Calculated properties

DFT (r2SCAN) predicts that the La-Al-Ga compound La3Al3Ga (Imm2) has a density ρ of 4.856 g/cm³, a mean distance to the closest neighbouring atom of 2.873 Å, a cell length a of 4.358 Å, a length of lattice vector b of 4.570 Å, a c of 19.48 Å and an average distance from Ga to its 2 nearest neighbors of 2.545 Å.